Computed values

Q: What does G₀W₀@r²SCAN give for BaCoTeO6 (space group P312) (start: r²SCAN)?
A: The band gap by G0W0 from r2SCAN is 2.01 eV, the least direct gap within one spin by G0W0 from r2SCAN is 2.01 eV, the splitting of the conduction edge between the spins by G0W0 from r2SCAN is 0.00 eV and the splitting of the valence edge between the spins by G0W0 from r2SCAN is 0.00 eV.

Task: estimate the r²SCAN, from the optical spectrum result for Mg8Pb (space group I4/mmm).
Answer: plasma energy of the free electrons 6.48 eV